- hcp Co [P63/mmc], Mg on Co's site next to a vacancy of Co, in the lowest form on its migration path: DFT (PBEsol) solute local moment -0.1 μB, total magnetization change on defect formation -3.8 μB
- Ag [Fm-3m], vanadium (V, which isn't a vacancy) on Ag's site: DFT (PBEsol) solute local moment 2.6 μB, total magnetization change on defect formation 3.4 μB
- Au [Fm3̄m, No. 225], Ru–vacancy defect pair (Ru_Au–V_Au), in the lowest form on its migration path: DFT (r2SCAN) solute local moment 1.9 μB, total magnetization change on defect formation 2.1 μB
- α-Ti, Au–vacancy defect pair (Au_Ti–V_Ti), in the lowest form on its migration path: DFT (r2SCAN) solute local moment 0.0 μB, total magnetization change on defect formation 0.4 μB
- Mo [Im3̄m, No. 229], Mn substitutional: RPBE (remark: a doubtful electronic state) solute local moment 2.8 μB, total magnetization change on defect formation 2.7 μB
- α-Fe, Ag substitutional: DFT (PBEsol) solute local moment 0.1 μB, total magnetization change on defect formation -2.7 μB
- fcc Ni, Cu substitutional: DFT (PBEsol) solute local moment 0.0 μB, total magnetization change on defect formation -1.1 μB
- Nb [Im-3m], Mn on Nb's site: RPBE solute local moment 0.0 μB, total magnetization change on defect formation 0.0 μB
- theta-TaN [P6̄m2, No. 187], O–vacancy defect pair (O_N–V_N), in the lowest form on its migration path: DFT (PBEsol) (remark: not checked against measurements) solute local moment 0.0 μB, total magnetization change on defect formation 0.0 μB